Q: What does scalar-relativistic r2SCAN give for the Y + Tl system (two neutral atoms in free space) (positive sign corresponds to δ+ on Tl, lowest electronic state obtained)?
A: The μ at 2.4 Å separation is -1.19 D and the μ at 2.6 Å separation is -1.39 D.

Q: What does PBEsol on r2SCAN geometries give for Al migration by the interstitial mechanism in Ti5Si3 (P63/mcm) (remark: not checked against measurements)?
A: The Em along [001] is 2.05 eV, the upper bound on the migration barrier for three-dimensional diffusion is 4.11 eV, the transition-state solution energy of Al, highest saddle, vs. elemental bulk Al is 2.92 eV, the E_int − E_min, with E_int for the true interstitial and E_min for the lowest-energy form, on a host site is 0.45 eV and the migration barrier for purely interstitial diffusion, without occupying a host lattice site is 1.60 eV.

Task: estimate the r2SCAN+rVV10//rev-vdW-DF2 result for CHCHCCHCHC* on Co(0001) (remark: the same calculation in rev-vdW-DF2 missed its lab check; its magnetic state may differ from rev-vdW-DF2's).
Answer: formation energy relative to CH₄(g) and H₂(g) 7.75 eV

Q: What does RPBE give for a vacant La site on the La-terminated (331) facet of Al₂La in the C15 structure (bulk-terminated, minimum-surface-energy termination) (remark: the same calculation in r2SCAN missed its lab check on pure metals' adatoms; this ideal face wouldn't be stable in equilibrium)?
A: The migration barrier parallel to [1̄10] is 1.64 eV and the diffusion activation energy Q = E_f + Em along [1̄10], stoichiometric crystal at 300 °C is 2.60 eV.

Task: estimate the r2SCAN+rVV10 result for the reaction HF(g) → HF(surface, split or whole) on hydroxylated bixbyite In2O3(111), with 3.4 bridging OH per nm², after adsorbing 4.5 HF per nm² (1.78 nm² cell) (remark: not checked against measurements; a rebuilt layer, which a real surface needn't reach).
Answer: integral reaction energy at this coverage, averaged from zero coverage -1.48 eV and average ΔE of reaction over the coverage range from 3.4 per nm² to the present coverage -1.30 eV

Q: What does RPBE//rev-vdW-DF2 give for CH₂CO* + O* -> CHCO* + OH* on W (110)?
A: The E_act vs. separately adsorbed reactants is 1.54 eV.

Task: estimate the LAK on r2SCAN geometries result for Ge-site-doped SiGe (F-43m) with 3.7×10²⁰ N atoms per cm³ (1.56% of that sublattice) (ordered alloy, periodic neutral dopants on 3m-symmetry sites, pristine r2SCAN cell, no SOC) (remark: not checked against measurements).
Answer: calculated average position of the spin-minority impurity-derived gap band with respect to the valence band top 1.00 eV, calculated low-energy edge of the spin-minority impurity band (IB) in the forbidden gap, measured from the VB top 0.63 eV, calculated top of the spin-down (minority) in-gap impurity band, referenced to the valence band top 1.12 eV, occupation of the minority-spin impurity band in the band gap 0.0 %, percentage nitrogen character of the dopant-induced in-gap band in the minority spin channel 10 % and contribution of the atoms neighboring N to the minority-spin in-gap impurity band 28 %

Q: What does RPBE on r2SCAN geometries give for vacancy-mediated Zr diffusion in tetragonal Al₂Cu (I4/mcm) (Al-site substitutional–vacancy pair, vacancy also on the Al site) (remark: not checked against measurements; an upper bound; activation energies built on it missed their lab check)?
A: The migration barrier within the (110) plane is 1.82 eV, the upper bound on the migration barrier for three-dimensional diffusion is 2.68 eV and the E_saddle,max (solute hops) − E_min (solute–vacancy pair) is 1.68 eV.

Q: What does r2SCAN+rVV10 give for the reaction O-H* + MoCp2H2 → O-MoH(C5H5)2* + H2 (MoCp2H2 = bis(cyclopentadienyl)dihydridomolybdenum) on Cu₂O(100) with 5.6×10¹⁴ cm⁻² bridging OH (copper native oxide model) (slab cell with a surface area of 1.43 nm²) (remark: this method missed its lab check on barriers; a higher saddle may lie on the way; an unconfirmed saddle)?
A: The Ea from the adsorbed state is 2.15 eV and the apparent activation energy relative to the separated reactants is 1.08 eV.

Q: What does r2SCAN+rVV10 give for In/Ta co-substituted Pca2₁ ZrO₂ (In on 6.25% of cation sites, Ta on 6.25% of cation sites) (unstressed, one Zr₂₈In₂Ta₂O₆₄ special quasi-random structure, single-domain, long axis labelled 1, positive 3 along the polarization relative to the fluorite parent phase) (remark: not checked against measurements)?
A: The piezoelectric constant e33 is -1.69 C/m2, the piezoelectric constant e31 is -1.99 C/m2, the piezoelectric constant e32 is -1.86 C/m2, the piezoelectric constant e15 is -0.28 C/m2 and the piezoelectric constant e24 is 0.72 C/m2.

Q: What does r2SCAN give for an O atom (bonded to 1 In, 1 Ga and 2 Zn; 2.92 Å from the defect) at an O vacancy (charge 0; the missing O was bonded to 3 In and 1 Zn; nearest metals In at 1.5 Å, In at 2.0 Å, In at 2.4 Å, Zn at 2.5 Å and Zn at 3.1 Å) in InGaZnO₄ in the amorphous state (remark: such values missed their lab check; a learned potential made the glass)?
A: The oxygen-17 quadrupolar coupling C_Q is 2.76 MHz and the quadrupolar asymmetry parameter ηQ is 0.57.

Task: estimate the r2SCAN on r2SCAN+rVV10 geometries result for intact adsorbed HfCl4 on clean InP(110) (at a coverage of 0.68/nm²).
Answer: adsorbate-induced vacuum level shift relative to the adsorbate-free surface 0.46 eV

Task: estimate the LAK on r2SCAN geometries result for an O atom (bonded to 3 Ga; 3.88 Å from the defect) (the higher in coupling of 2 such) at interstitial H (charge +1; as a hydroxyl; nearest metals In at 2.4 Å, Ga at 2.5 Å, Ga at 2.6 Å, Ga at 2.8 Å and Ga at 3.0 Å) in amorphous In-Ga-Zn oxide (In:Ga:Zn = 1:4:1) (remark: such values missed their lab check; a learned potential made the glass).
Answer: oxygen-17 quadrupolar coupling C_Q 4.69 MHz

Q: What does rev-vdW-DF2 give for IrCl adsorbed on Ir(111) precovered with 7.8 CO per nm² (1.03 nm² cell) (remark: this method missed its lab check on clean surfaces; the layer rearranges into a higher form than its reference, and a lower one may exist)?
A: The formation energy relative to Ir(s), HCl(g) and H₂(g) is 0.69 eV and the change in adsorption energy relative to the clean surface (positive = weaker binding) is 0.67 eV.

Task: estimate the B3LYP-D4/C-PCM with no outer waters result for the aqueous [Cu(C₇H₅O₂)(H₂O)₅]⁺ ion (octahedral, doublet, ligand bound by 1 carboxyl O; ligand, in any protonation state: benzoate).
Answer: highest normal-mode frequency (harmonic) 3843 cm^-1

Q: What does harmonic transition-state theory on rev-vdW-DF2 give for the reaction HfCpN* → HfN* + (Cp)* on Hf/N-terminated HfN(100) (remark: this method missed its lab check on barriers; the program warned about an electronic state; DFT didn't follow the whole path)?
A: The log10 kf(200 °C) in s⁻¹ is 3.8, the log10 kf(300 °C) in s⁻¹ is 5.3, the log10 kf(400 °C) in s⁻¹ is 6.4 and the log10(k_rev/s⁻¹) at 300 °C, per site at unit coverages is 9.1.